Computed values

Calculations on the (10-1) surface of Ru3Ga (C2/m) with learned potential, on a structure that it relaxed and DFT didn't yield an adsorption energy of CO by a learned potential, on a structure that it relaxed and DFT didn't of -1.86 eV.